Calculated properties

1. Cu$_2$RuTa (I4/mmm): HSE06 (remark: doubtful: it includes the strain energy of another functional's geometry) heat of formation -0.13 eV atom⁻¹
2. LaScIn (P4/nmm), Cd substituting for In, 1 in 8: HSE06 substitution energy E$_{sub}$ 0.73 eV
3. BrCl$_4$HfITl$_2$ (Cm): r²SCAN atomic volume 31.7 Å3/atom
4. BaAuZn2Si (I4mm), Al substituting for Zn, 1 in 10: optB88-vdW density of electronic states g(E) within roughly 0.4 eV on either side of the Fermi level 0.376 states/eV per atom
5. B4PAs2Sb (Cm), Te substituting for As (site 1 of 2), 1 in 12: vdW-DF3-opt2 substitution energy E$_{sub}$ 2.34 eV
6. As$_4$Cd$_2$GeSn (I$\bar{4}$2m): HSE06 density of electronic states g(E) within roughly 0.2 eV on either side of the Fermi level 0.017 states/eV per atom
7. MoS$_5$Te$_3$W$_3$ (Pm), S$_{\mathrm{i}}$ (q = 0) center, 24-atom host supercell, chemical potentials taken from the elemental phases: rVV10 ΔE$_f$ 1.27 eV
8. C$_3$TaVW (P3m1): HSE06 (remark: doubtful: it includes the strain energy of another functional's geometry) heat of formation -0.32 eV atom⁻¹
9. PPd$_3$Sr (C2/m), Pd$_{\mathrm{Sr}}$ (q = 0) center, supercell of 30 atoms: EV93 density of electronic states g(E) within roughly 0.4 eV on either side of the Fermi level 0.509 states/eV per atom
10. CdCu$_2$GeS$_2$Se$_2$ (Fmm2): r²SCAN atomic volume 21.4 Å3/atom
11. Ga$_2$Sc$_5$Si (Fmmm), V$_{\mathrm{Sc}}$ (q = 0) center (11-fold site), 32-atom host supercell, chemical potentials taken from the elemental phases: r²SCAN ΔE$_f$ 2.10 eV
12. Ge3Ga2Si31 (Cm), close pair: HSE06 calculated widest gap in the density of states around E$_F$ 0.358 eV, calculated energy separation between the highest filled and lowest empty states 0.000 eV
13. CdO$_6$Zn$_5$ (Cm), N$_{\mathrm{O}}$ center (site 5 of 6), doped with 8.33% nitrogen: LDA calculated energy separation between the highest filled and lowest empty states 0.000 eV
14. CoSiY (P4/nmm): HSE06 density of electronic states g(E) within roughly 0.2 eV on either side of the Fermi level 0.205 states/eV per atom
15. Bi$_5$SbSe$_2$Te$_7$ (P1), Br$_{\mathrm{Se}}$ center (next to 6 Bi), 1 out of 4: SCAN+rVV10 (remark: doubtful) substitution energy E$_{sub}$ -0.21 eV
16. Ge$_3$Ni$_6$Pt$_2$Si$_5$ (Pm), V$_{\mathrm{Ni}}$ (q = 0) center (site 5 of 6), 32-atom host supercell, chemical potentials taken from the elemental phases: AM05 (remark: doubtful: it includes the strain energy of another functional's geometry) ΔE$_f$ 1.82 eV
17. BaH$_2$SSr (C2/m): r²SCAN density ρ 3.663 g cm⁻³, nearest-neighbor distance averaged over all atoms 2.700 angstrom, cell length a 16.08 angstrom, length of lattice vector b 4.355 angstrom, lattice constant c 7.572 angstrom, β (conventional cell) 117.6 degrees
18. HfSe$_6$SnZr (R3), 2D sheet, 2-layer: rVV10 valence band maximum below the vacuum level 5.92 eV
19. C$_5$Ta$_4$W (C2/m), (100) slab, 18.0-Å-thick slab: PBEsol γ$_{surf}$ 3.48 J m-2
20. P$_2$S$_5$ (phosphorus(V) sulfide) (C2/c): HSE06+D3 cell length a 12.49 angstrom, length of lattice vector b 6.540 angstrom, lattice constant c 9.716 angstrom
21. TiIrCoGe (I-4m2), (100) surface, 5.8 Å film: r²SCAN γ$_{surf}$ 2.36 J m-2
22. Mo$_4$TaW$_2$ (Cm): PBEsol bulk modulus K 283 GPa
23. GeNbPt (Pnma), (001) slab, 7.5-Å-thick slab: optB88-vdW vacuum work function 4.58 eV
24. AuBi, thin (10$\bar{1}$0)-oriented layer, ~12 Å thick: r²SCAN vacuum work function 3.94 eV